Compound; Case; Functional; Remark; Transition-state energy relative to the gas-phase reactant [eV]
reaction Mo((CH3)3CN)2(N(CH3)2)2* → Mo(CH3C(CH2)(CH3)N)((CH3)3CN)(N(CH3)2)2* + H* on Mo(110) precovered with 9.1 NH per nm²; simulation cell of 1.75 nm² in the surface plane; rev-vdW-DF2; "this method missed its lab check on clean surfaces' barriers; the layer rearranges into a higher form than its reference, and a lower one may exist; getting through the layer probably has a higher barrier"; -0.58
the reaction Si2H6* → SiH3SiH2* + H* on Si-terminated tetragonal MoSi2(112) precovered with 19.4 Mo per nm²; 1.24 nm² cell; RPBE//rev-vdW-DF2; "the surface itself rearranges; the layer rearranges into a lower form than its reference; only an estimate, as no saddle converged"; -2.65
reaction Ru(PhEt)(chd)* → Ru(chd)* + PhEt* on Ru(0001); PhEt: ethylbenzene, chd: 1,3-cyclohexadiene; RPBE//rev-vdW-DF2; "the path may rise further; only an estimate, as no saddle converged"; 2.11
loss of one F atom from adsorbed SiH3F to the Rh(111) surface, leaving SiH3* and F*; -; RPBE//rev-vdW-DF2; "it probably has a faster way to split; only an estimate, as no saddle converged; a reactant or product has no intact minimum"; 0.11
reaction Ir(MeCp)(chd)* → Ir(cyclo[CH2CHCHCHCHCH])(MeCp)* + H* on Ir(111) precovered with 5.0 O per nm²; 1.61 nm² cell, chd: 1,3-cyclohexadiene; optB88-vdW//rev-vdW-DF2; "the same calculation in rev-vdW-DF2 missed its lab check on clean surfaces' barriers; any barrier to entering the layer is left out"; -1.14